| Crystal | Space group | System | Theory | Remark | Result |
|---|---|---|---|---|---|
| Ag2ZnSnSTe3 | Cm | - | rev-vdW-DF2 | - | theoretical gap between filled and empty levels 0.033 eV |
| (101) NiCuIn4 surface | P4/mmm | 10.7 Å thick film | HSE06 | - | work function 3.94 eV |
| (001) BaIr4Si4 surface | I4/m | 6.1 Å thick film | HSE06 | - | theoretical band gap 0.00 eV |
| LaGa3Al | I4mm | - | r2SCAN+SOC | - | density of states within about 0.2 eV of the Fermi level 0.330 states/eV per atom |
| Sc6ZrSe8 | I4/mmm | substitutional sulfur on the selenium site (6-fold site), substituted fraction x = 1/16 | PET-MAD-S 1.6 (machine-learned potential) | - | substitution energy -0.65 eV |
| manganese aluminum | Pm-3m | substitutional tantalum on the aluminum site, substituted fraction x = 1/16 | optB88-vdW | doubtful | net spin moment of the cell 28.69 μB |
| Pt7AlGe2 | I4/mmm | substitutional antimony on the germanium site, substituted fraction x = 1/6 | optB88-vdW | - | density of states within about 0.4 eV of the Fermi level 0.409 states/eV per atom |
| TiNb8 | I4/mmm | substitutional tantalum on the niobium site (next to 6 Nb and 2 Ti), substituted fraction x = 1/24 | r2SCAN+D3(BJ) | - | substitution energy 0.01 eV |
| WPd12Sn3 | P4/mmm | neutral tungsten on the tin site (site 2 of 2), 32 atoms per supercell, pure elements as reference | HSE06 | doubtful: it includes the strain energy of another functional's geometry | formation energy 3.77 eV |
| Ga3Al2N3SbAs | Cm | - | LDA | doubtful: it includes the strain energy of another functional's geometry | energy of mixing from Ga3Al2N3As2 and Ga3Al2N3Sb2 in the Cm structure 54.32 meV/atom |
| Ru2RhCoAl4 | R-3m | neutral vacancy on the cobalt sublattice, 32-atom supercell | LDA | - | density of states within about 0.4 eV of the Fermi level 0.501 states/eV per atom |
| Zr2MoSi6 | C222 | neutral vacancy on the silicon sublattice (next to 3 Mo, 5 Si and 2 Zr), 36 atoms per supercell, pure elements as reference | PBEsol | - | formation energy 2.70 eV |
| BaAg2GeSeS3 | Cm | - | r2SCAN | - | electron effective mass 0.21 electron masses |
| Mg2YNi | Cmcm | (001) surface, 12.3 Å film | PBEsol | - | surface energy 1.03 J/m² |
| Hf5Ru3 | P4/mmm | substitutional gold on the ruthenium site (site 1 of 2), substituted fraction x = 1/12 | MS-PBEl | - | density of states within about 0.4 eV of the Fermi level 0.695 states/eV per atom |
| Ag2Zn2TeO6 | C2/m | - | r2SCAN+D3(BJ) | - | theoretical smallest direct gap 1.263 eV |
| CaHf4S8 | R-3m | neutral vacancy on the hafnium sublattice (site 2 of 2), 26 atoms per supercell, pure elements as reference | r2SCAN | - | formation energy 5.74 eV |
| Ti6CuAl5 | Cmmm | substitutional niobium on the titanium site (next to 6 Al, 2 Cu and 4 Ti), substituted fraction x = 1/18 | r2SCAN | - | lattice constant a 3.927 Å; lattice constant b 11.70 Å; lattice constant c 8.216 Å; mean distance from the doped site to its 12 nearest neighbours 2.810 Å; change in volume per atom 0.227 % |
| MoMn2Al | Fm-3m | - | PBEsol | - | density of states within about 0.2 eV of the Fermi level 0.790 states/eV per atom; mean Fermi velocity 2.477 10⁵ m/s; spin polarisation near the Fermi level -69.52 %; largest spin moment on one atom 0.640 μB |
| Ca2LaIr | Pnma | (001) surface, 9.8 Å film | PBEsol | - | mean distance to the nearest neighbour 2.773 Å; distance between the film's outermost nuclei 8.194 Å; shortest distance between two atoms 2.460 Å |
| ZrTa2AlC2 | P63/mmc | neutral Al vacancy, 48-atom cell, from the pure elements | PET-OMAD-S (machine-learned potential) | - | formation energy 2.83 eV |
| SnSi11 | Pm | neutral vacancy on the silicon sublattice (site 8 of 11), 24-atom supercell | WC | doubtful | net spin moment of the cell 0.060 μB |
| HfCoSi | I4/mmm | - | r2SCAN+rVV10 | - | theoretical band gap 0.00 eV |
| lead(II) oxide | P63mc | substitutional antimony on the lead site (site 2 of 2), substituted fraction x = 1/16 | r2SCAN+rVV10 | - | lattice constant a 3.967 Å; lattice constant c 12.12 Å; mean distance from the doped site to its 4 nearest neighbours 2.072 Å; change in volume per atom -1.353 % |
| iron vanadate-IV | - | - | PBEsol+U | not the ground state | electron effective mass 1.47 electron masses |
| (010) ordered Bi2Se0.5Te2.5 surface | C2/m | 4.3 Å thick film | PBEsol | - | electron affinity 4.63 eV |
| (010) Cu2HfS3 surface | P21/m | 3.6 Å thick film | HISS | - | electron affinity 3.86 eV |
| (110) MnCu3Al4 surface | P4/mmm | 10.3 Å thick film | LDA | doubtful | density of states within about 0.2 eV of the Fermi level 0.296 states/eV per atom |
| Ba2Ga3Sn5 | P-4m2 | neutral Sn vacancy (site 3 of 4), 30-atom cell | r2SCAN+SOC | - | density of states within about 0.4 eV of the Fermi level 0.404 states/eV per atom |
| CoPd9Cu2 | P4/mmm | neutral H interstitial, 48-atom cell | r2SCAN+rVV10 | not the ground state | density of states within about 0.4 eV of the Fermi level 0.888 states/eV per atom; spin polarisation near the Fermi level -20.14 %; largest spin moment on one atom 2.341 μB |
| LiUN2 | I41/amd | substitutional yttrium on the uranium site, 12.5% Y substitution | PBEsol+SOC | doubtful | density of states within about 0.4 eV of the Fermi level 0.720 states/eV per atom; net spin moment of the cell 1.922 μB; largest spin moment on one atom 0.449 μB; largest orbital moment on one atom, in size 0.641 μB |
| ZrTi3Pd12 | P-3m1 | - | HISS | - | theoretical band gap 0.00 eV |